{"formula": "B2 Ca1 S4", "sg": "Cc", "xc": "r²SCAN", "bulk modulus [GPa]": 37}
{"formula": "C2 Hg1 La2", "sg": "C2/c", "xc": "HSE", "calculated band gap [eV]": 0.00}
{"formula": "Zr3Co2NiAl3", "sg": "P-62m", "xc": "r²SCAN", "field gradient Vzz (Al) [×10²¹ V/m²]": 1.00, "field gradient's asymmetry (Al)": 0.26, "quadrupole coupling size (Al) [MHz]": 3.56, "highest NQR line (Al) [MHz]": 1.06}
{"formula": "(NH4)2Mn3(P2O7)2·2H2O", "sg": "P21/c", "xc": "r²SCAN+U+rVV10", "mean Bader basin volume (N) [Å³]": 15.6, "mean Bader basin volume (H) [Å³]": 2.3, "mean Bader basin volume (Mn) [Å³]": 10.0, "mean Bader basin volume (P) [Å³]": 2.9, "mean Bader basin volume (O) [Å³]": 16.0}
{"formula": "Ca1 F4 Fe1", "sg": "C2/c", "xc": "HSE", "calculated band gap [eV]": 3.97}
{"formula": "C2 Er2 Re1", "sg": "Pnma", "xc": "r²SCAN", "mean Bader basin volume (Er) [Å³]": 15.0, "mean Bader basin volume (Re) [Å³]": 21.9, "mean Bader basin volume (C) [Å³]": 14.0}
{"formula": "CaO2 (calcium peroxide)", "sg": "Immm", "xc": "r²SCAN", "quadrupole coupling size (O) [MHz]": 18.7, "highest NQR line (O) [MHz]": 5.61}
{"formula": "Al4 La3 Sn2", "sg": "C2/m", "xc": "r²SCAN", "interband ε2 (3 eV)": 17, "interband ε2 (5 eV)": 8.6}